First-principles data

Task: estimate the r2SCAN result for a (010) slab of B₈O in Cm, No. 8.
Answer: surface energy σ 2.79 J m-2

Task: estimate the r2SCAN result for a (310) slab of B₅H₉ (pentaborane) in I4mm, No. 107.
Answer: surface energy σ 0.02 J m-2

Q: What does r2SCAN give for a (001) slab of Ba₃In₂O₅F₂ in I4/mmm, No. 139?
A: The surface energy σ is 0.34 J m-2.

Q: What does r2SCAN+U give for the (01-12) surface of pyrophanite (MnTiO3) in R-3?
A: The surface energy σ is 1.18 J m-2.

Q: What does r2SCAN give for a (10-1) slab of Ba₂SnS₄ in P2₁/c, No. 14?
A: The surface energy σ is 0.35 J m-2.

Task: estimate the r2SCAN result for the (211) surface of Na5GaGe2 in Ibam.
Answer: surface energy σ 0.28 J m-2

Q: What does r2SCAN give for a (011) slab of Li₅TiAs₃ in P2₁/c, No. 14?
A: The surface energy σ is 0.62 J m-2.

Q: What does r2SCAN give for a (112) slab of Mg₅SeS₄ in I4/mmm, No. 139?
A: The surface energy σ is 0.52 J m-2.

Task: estimate the r2SCAN result for a (102) slab of Zn₂Fe₂OTe₃ in P-4m2, No. 115 (remark: perhaps lowered by a distortion).
Answer: surface energy σ 0.30 J m-2

Task: estimate the r2SCAN result for a (210) slab of Na₂LiAlH₆ in Fm-3m, No. 225.
Answer: surface energy σ 0.52 J m-2

Q: What does r2SCAN give for a (130) slab of HfWO₄ in Cmmm, No. 65?
A: The surface energy σ is 1.42 J m-2.

Q: What does r2SCAN give for a (30-1) slab of Zn₂Si₂AsP₃ in C2, No. 5?
A: The surface energy σ is 0.95 J m-2.